At the DFT-PBE level, a neutral V(O) center (site 6 of 8) in monoclinic Hf2ZrTiO8 [Pm] (supercell size: 24 atoms) shows a mean outward shift of the defect site's first shell of neighbours of -0.114 Å and a largest shift of a host atom of 0.182 Å.
At the HSE06@PBE level, a (11-20) slab of ZnSiCS (with a thickness of about 8 Å, orientation given in the ordered crystal's own axes) shows an electron affinity of 3.74 eV.
According to DFT-PBE, the (10-10) surface plane of hexagonal NaSnSb [P63mc] (3.7 Å thin film) has an ionization potential of 4.51 eV.
At the DFT-PBEsol level, a Ge(As) center (next to 4 Ga) in rhombohedral InGaPAs [R3m] (1 out of 8) shows a calculated gap between filled and empty levels of 0.000 eV.
According to DFT-r2SCAN, the (111) surface plane of cubic IrSn2 [Fm-3m] (14.7 Å thin film) (remark: doubtful: it includes the strain energy of another functional's geometry) has a surface energy of 0.83 J/m2.
At the DFT-r2SCAN level, monoclinic TiVO4 [Pc] (remark: doubtful: it includes the strain energy of another functional's geometry) shows a formation energy of -2.95 eV/atom.
At the rSCAN level, B substituting for Si (site 3 of 6) in SiGe [P1] (1 in 12) (remark: doubtful: it includes the strain energy of another functional's geometry) shows a substitution energy of 1.01 eV.
According to DFT (LDA), the (110) surface of Sc3InAlN5 [I4mm] (6.6 Å film) has an electron affinity of 3.06 eV.